Simulation summary

The (100) surface of MnP-type MoAs (Pnma) (ending in As over Mo) was studied in r2SCAN, where its surface energy per unit area equals 1.71 J/m².

The (10-11) surface of Rh3W (No. 194) (terminated by 2 Rh over WRh) was studied in r2SCAN, where its WF equals 4.44 eV.